Computed values

PET-OMat-S (machine-learned potential) predicts that L12 Rh3Ta (Pm-3m) has a bulk modulus B_0 of 253 GPa.